Calculated properties

According to scalar-relativistic r²SCAN, a pair of neutral Lu and Tl atoms in vacuum (lowest-lying state found, unrestricted orbitals) has an expectation value of S² at a separation of 1 Å of 2.01, an expectation value of S² at a separation of 1.1 Å of 2.01, an expectation value of S² at a separation of 1.2 Å of 6.01, an expectation value of S² at a separation of 1.3 Å of 6.01, an expectation value of S² at a separation of 1.4 Å of 6.01 and an expectation value of S² at a separation of 1.5 Å of 6.01.
At the scalar-relativistic r²SCAN level, a pair of neutral O and Ge atoms in vacuum (lowest-lying state found, unrestricted orbitals) shows an expectation value of S² at a separation of 0.45 Å of 0.00, an expectation value of S² at a separation of 0.5 Å of 2.00, an expectation value of S² at a separation of 0.6 Å of 2.00, an expectation value of S² at a separation of 0.7 Å of 2.01, an expectation value of S² at a separation of 0.8 Å of 0.00 and an expectation value of S² at a separation of 0.9 Å of 0.00.
At the scalar-relativistic r²SCAN level, an isolated pair of neutral O and Zn atoms (lowest electronic state found, spin-unrestricted) shows an expectation value of S² at a separation of 1.5 Å of 0.00 and an expectation value of S² at a separation of 1.6 Å of 0.00.
According to scalar-relativistic r²SCAN, a pair of neutral Zr atoms in vacuum (lowest-lying state found, unrestricted orbitals) has an expectation value of S² at a separation of 0.8 Å of 0.00, an expectation value of S² at a separation of 0.9 Å of 0.00, an expectation value of S² at a separation of 1 Å of 2.01, an expectation value of S² at a separation of 1.1 Å of 2.00, an expectation value of S² at a separation of 1.2 Å of 2.00 and an expectation value of S² at a separation of 1.3 Å of 1.01.
At the scalar-relativistic r²SCAN level, an isolated pair of neutral Ru and Hg atoms (lowest electronic state found, spin-unrestricted) shows an expectation value of S² at a separation of 1.5 Å of 2.05, an expectation value of S² at a separation of 1.6 Å of 2.05, an expectation value of S² at a separation of 1.8 Å of 2.03, an expectation value of S² at a separation of 2 Å of 2.02, an expectation value of S² at a separation of 2.2 Å of 6.03 and an expectation value of S² at a separation of 2.4 Å of 6.03.
At the scalar-relativistic r²SCAN level, a pair of neutral S and Ar atoms in vacuum (lowest-lying state found, unrestricted orbitals) shows an expectation value of S² at a separation of 2.8 Å of 2.01, an expectation value of S² at a separation of 3 Å of 2.01 and an expectation value of S² at a separation of 3.25 Å of 2.01.
According to scalar-relativistic r²SCAN, a pair of neutral V and Ni atoms in vacuum (lowest-lying state found, unrestricted orbitals) has an expectation value of S² at a separation of 1.1 Å of 3.80, an expectation value of S² at a separation of 1.2 Å of 3.76, an expectation value of S² at a separation of 1.3 Å of 3.77, an expectation value of S² at a separation of 1.4 Å of 3.77, an expectation value of S² at a separation of 1.5 Å of 3.79 and an expectation value of S² at a separation of 1.6 Å of 3.82.
At the scalar-relativistic r²SCAN level, an isolated pair of neutral N and Xe atoms (lowest electronic state found, spin-unrestricted) shows an expectation value of S² at a separation of 3 Å of 3.76 and an expectation value of S² at a separation of 3.25 Å of 3.75.